Simulation summary

Task: estimate the r2SCAN result for an O–C defect pair (O_i–C_i) in 4H-SiC in P6_3mc (4H polytype, charge +2, Cs symmetry, local vibrational mode: the 2nd highest of 6 found about its light atoms) (remark: further local modes may be missing).
Answer: share of the mode's kinetic energy (on the defect's C) 0.46, share of the mode's kinetic energy (on a C 1.43 Å from the defect's C) 0.41, share of the mode's kinetic energy (on the defect's O) 0.04, share of the mode's kinetic energy (on a Si 1.74 Å from the defect's O) 0.04, share of the mode's kinetic energy (on a C 1.39 Å from the defect's C) 0.02 and angle of the motion from the c axis (for the defect's C) 77 degrees

Task: estimate the r2SCAN result for a H–O defect pair (H_i–O_As) in zinc-blende AlAs in F-43m (charge 0, Cs symmetry, local vibrational mode: the 4th highest of 10 found about its light atoms) (remark: further local modes may be missing).
Answer: share of the mode's kinetic energy (on the defect's O) 0.68, share of the mode's kinetic energy (on an Al 1.88 Å from the defect's O, the higher in share of 2 such) 0.10, share of the mode's kinetic energy (on an Al 1.88 Å from the defect's O, the lower in share of 2 such) 0.10, share of the mode's kinetic energy (on the defect's H) 0.09 and angle of the motion from a ⟨110⟩ direction (for the defect's O) 0 degrees

Task: estimate the r2SCAN result for C on Si's site next to Sn on Si's site in alpha-quartz SiO2 in P3221 (charge 0, C1 symmetry, local vibrational mode: the 4th highest of 5, in a phonon gap) (remark: the structure may be metastable in r2SCAN).
Answer: share of the mode's kinetic energy (on a nearby Si, the 3rd highest in share of 3 such) 0.04 and share of the mode's kinetic energy (on an O 1.39 Å from the defect's C, the 3rd highest in share of 3 such) 0.03

Q: What does r2SCAN give for Si on Hf's site next to interstitial N in monoclinic HfO2 in P21/c (charge +1, C1 symmetry, local vibrational mode: the 3rd highest of 4, mainly a stretch of O-Si)?
A: The share of the mode's kinetic energy (on an O 1.64 Å from the defect's Si) is 0.48, the share of the mode's kinetic energy (on the defect's Si) is 0.18, the share of the mode's kinetic energy (on an O 1.62 Å from the defect's Si) is 0.17, the share of the mode's kinetic energy (on an O 1.42 Å from the defect's N) is 0.03, the share of the mode's kinetic energy (on an O 1.65 Å from the defect's Si) is 0.03 and the share of the mode's kinetic energy (on the defect's N) is 0.03.

Task: estimate the r2SCAN result for interstitial N (N_i) in β-Si3N4 (charge -1, C1 symmetry, local vibrational mode: the 2nd highest of 2 found about its light atoms, mostly of atoms other than the defect's N, in a phonon gap) (remark: the structure may be metastable in r2SCAN; the defect has a further local mode, which wasn't calculated; may lie within the host's longitudinal optical band).
Answer: share of the mode's kinetic energy (on a Si 1.83 Å from the defect's N) 0.32, share of the mode's kinetic energy (on an N 1.54 Å from the defect's N) 0.22, share of the mode's kinetic energy (on a nearby Si) 0.05 and share of the mode's kinetic energy (on the defect's N) 0.04

Task: estimate the r2SCAN result for a H–O defect pair (H_i–O_N) in wurtzite GaN in P6_3mc (charge 0, Cs symmetry, local vibrational mode: the 4th highest of 4, in a phonon gap).
Answer: share of the mode's kinetic energy (on a Ga 2.10 Å from the defect's H) 0.02 and angle of the motion from the c axis (for the defect's O) 51 degrees

Q: What does r2SCAN give for an O–As defect pair (O_As–As_Ga) in zinc-blende GaAs (charge -1, Cs symmetry, local vibrational mode: the highest of 2, an asymmetric Ga-O-Ga stretch) (remark: may depend on the cell's size and k-points)?
A: The share of the mode's kinetic energy (on the defect's O) is 0.90, the share of the mode's kinetic energy (on a Ga 1.87 Å from the defect's O, the higher in share of 2 such) is 0.05, the share of the mode's kinetic energy (on a Ga 1.87 Å from the defect's O, the lower in share of 2 such) is 0.05 and the angle of the motion from a ⟨110⟩ direction (for the defect's O) is 0 degrees.

Q: What does r2SCAN give for B on Si's site in Si2N2O in Cmc21 (charge -1, C1 symmetry, local vibrational mode: the 2nd highest of 3, mostly of atoms other than the defect's B, in a phonon gap)?
A: The share of the mode's kinetic energy (on an N 1.60 Å from the defect's B) is 0.36, the share of the mode's kinetic energy (on an N 1.61 Å from the defect's B) is 0.22, the share of the mode's kinetic energy (on the defect's B) is 0.09, the share of the mode's kinetic energy (on a nearby Si, the higher in share of 2 such) is 0.06 and the share of the mode's kinetic energy (on a nearby Si, the lower in share of 2 such) is 0.05.

Task: estimate the r2SCAN result for a vacancy–N defect pair (V_In–N_O) in cubic In2O3 (charge +2, C1 symmetry, local vibrational mode: the 2nd highest of 3 found about its light atoms, an asymmetric O-N-O stretch) (remark: the defect has a further local mode, which wasn't calculated).
Answer: share of the mode's kinetic energy (on the defect's N) 0.65, share of the mode's kinetic energy (on an O 1.27 Å from the defect's N) 0.27, share of the mode's kinetic energy (on an O 1.25 Å from the defect's N) 0.08 and angle of the motion from a ⟨110⟩ direction (for the defect's N) 10 degrees

Task: estimate the r2SCAN result for a N–N defect pair (N_i–N_i) in diamond cubic Si in Fd-3m (charge 0, C2h symmetry, local vibrational mode: the 2nd highest of 8, shared by the defect's N and N).
Answer: share of the mode's kinetic energy (on the other of the defect's two N) 0.41, share of the mode's kinetic energy (on one of the defect's two N) 0.41, share of the mode's kinetic energy (on a Si 1.73 Å from the defect's N, the highest in share of 4 such) 0.05, share of the mode's kinetic energy (on a Si 1.73 Å from the defect's N, the 2nd highest in share of 4 such) 0.05, share of the mode's kinetic energy (on a Si 1.73 Å from the defect's N, the 3rd highest in share of 4 such) 0.04 and share of the mode's kinetic energy (on a Si 1.73 Å from the defect's N, the 4th highest in share of 4 such) 0.04

Task: estimate the r2SCAN result for a H–Nb defect pair (H_i–Nb_Mo) in 2H-MoS2 in P6_3/mmc (2H polytype, at the measured lattice, charge 0, Cs symmetry, local vibrational mode: the 2nd highest of 3, a bend or wag of H across its bond to S) (remark: the structure may be metastable in r2SCAN).
Answer: share of the mode's kinetic energy (on the defect's H) 0.77, share of the mode's kinetic energy (on an S 1.36 Å from the defect's H) 0.19 and angle of the motion from the c axis (for the defect's H) 80 degrees

Task: estimate the r2SCAN result for a H–C defect pair (H_i–C_B) in BN in F-43m (charge +1, C3v symmetry, local vibrational mode: the only one, mainly a stretch of N-H).
Answer: share of the mode's kinetic energy (on the defect's H) 0.95, share of the mode's kinetic energy (on an N 1.05 Å from the defect's H) 0.04 and angle of the motion from a ⟨111⟩ direction (for the defect's H) 0 degrees

Q: What does r2SCAN give for a vacancy–B defect pair (V_Be–B_Be) in bromellite (BeO) (charge +1, C1 symmetry, local vibrational mode: the only one, mainly a stretch of O-B) (remark: may lie within the host's longitudinal optical band)?
A: The share of the mode's kinetic energy (on the defect's B) is 0.53, the share of the mode's kinetic energy (on an O 1.43 Å from the defect's B) is 0.17 and the angle of the motion from the c axis (for the defect's B) is 67 degrees.

Q: What does r2SCAN give for a H–P defect pair (H_i–P_Ge) in zinc-blende SiGe in F-43m (an ordered alloy, charge 0, C3v symmetry, local vibrational mode: the 4th highest of 4, 2-fold degenerate)?
A: The share of the mode's kinetic energy (on a Si 1.54 Å from the defect's H) is 0.32, the share of the mode's kinetic energy (on the defect's P) is 0.16, the share of the mode's kinetic energy (on a Si 2.32 Å from the defect's P, the highest in share of 3 such) is 0.10, the share of the mode's kinetic energy (on a Si 2.32 Å from the defect's P, the 2nd highest in share of 3 such) is 0.10, the share of the mode's kinetic energy (on a Si 2.32 Å from the defect's P, the 3rd highest in share of 3 such) is 0.09 and the share of the mode's kinetic energy (on a nearby Ge) is 0.03.

Q: What does r2SCAN give for a Ca–C defect pair (Ca_Ga–C_O) in monoclinic Ga2O3 (charge 0, at a 6-fold site of Ga and a 3-fold site of O, C1 symmetry, local vibrational mode: the only one, mainly a stretch of O-C)?
A: The share of the mode's kinetic energy (on the defect's C) is 0.64 and the share of the mode's kinetic energy (on an O 1.43 Å from the defect's C) is 0.34.

Task: estimate the r2SCAN result for interstitial N (N_i) in w-AlN (charge +1, Cs symmetry, local vibrational mode: the only one, mainly a stretch of N-N).
Answer: share of the mode's kinetic energy (on the defect's N) 0.51, share of the mode's kinetic energy (on an N 1.27 Å from the defect's N) 0.49 and angle of the motion from the c axis (for the defect's N) 52 degrees

Task: estimate the r2SCAN result for a N interstitial defect (N_i) in monoclinic ZrO2 in P2_1/c (charge +2, C1 symmetry, local vibrational mode: the 2nd highest of 2, an asymmetric O-N-O stretch).
Answer: share of the mode's kinetic energy (on the defect's N) 0.61, share of the mode's kinetic energy (on an O 1.37 Å from the defect's N) 0.19 and share of the mode's kinetic energy (on an O 1.36 Å from the defect's N) 0.14

Q: What does r2SCAN give for a B–Al defect pair (B_C–Al_C) in diamond (C) (charge 0, C3v symmetry, local vibrational mode: the only one, 2-fold degenerate)?
A: The share of the mode's kinetic energy (on the defect's B) is 0.27, the share of the mode's kinetic energy (on a C 1.52 Å from the defect's B, the highest in share of 3 such) is 0.14, the share of the mode's kinetic energy (on a C 1.52 Å from the defect's B, the 2nd highest in share of 3 such) is 0.14 and the share of the mode's kinetic energy (on a C 1.52 Å from the defect's B, the 3rd highest in share of 3 such) is 0.14.

Q: What does r2SCAN give for C on O's site next to Sr on Hf's site in HfZrO4 in Pc (polar orthorhombic phase, Hf and Zr in alternate (001) planes, charge +4, at a 3-fold site of O, C1 symmetry, local vibrational mode: the 5th highest of 5, mostly of atoms other than the defect's C) (remark: the structure changed as it relaxed; may lie within the host's longitudinal optical band)?
A: The share of the mode's kinetic energy (on the defect's C) is 0.03.

Task: estimate the r2SCAN result for a H interstitial defect (H_i) in zircon-type HfSiO4 (charge +1, C1 symmetry, local vibrational mode: the 4th highest of 4, mostly of atoms other than the defect's H, in a phonon gap).
Answer: share of the mode's kinetic energy (on an O 1.00 Å from the defect's H) 0.56, share of the mode's kinetic energy (on a nearby Si) 0.27 and share of the mode's kinetic energy (on the defect's H) 0.07

Task: estimate the r2SCAN result for a H interstitial defect (H_i) in rutile SnO2 in P4_2/mnm (charge +1, Cs symmetry, local vibrational mode: the 3rd highest of 3, a bend or wag of H across its bond to O).
Answer: share of the mode's kinetic energy (on the defect's H) 0.87, share of the mode's kinetic energy (on an O 0.99 Å from the defect's H) 0.09 and angle of the motion from the c axis (for the defect's H) 0 degrees

Task: estimate the r2SCAN result for N on O's site next to interstitial H in α-Al2O3 in R-3c (charge +1, C1 symmetry, local vibrational mode: the highest of 2, mainly a stretch of N-H).
Answer: share of the mode's kinetic energy (on the defect's H) 0.94, share of the mode's kinetic energy (on the defect's N) 0.06 and angle of the motion from the c axis (for the defect's H) 42 degrees

Task: estimate the r2SCAN result for N on Ge's site next to Si on Ge's site in diamond-cubic Ge in Fd-3m (at the measured lattice, charge 0, Cs symmetry, local vibrational mode: the 3rd highest of 5, mainly a stretch of Ge-Si).
Answer: share of the mode's kinetic energy (on the defect's Si) 0.77, share of the mode's kinetic energy (on a Ge 2.42 Å from the defect's Si) 0.14, share of the mode's kinetic energy (on the defect's N) 0.05 and angle of the motion from a ⟨111⟩ direction (for the defect's Si) 5 degrees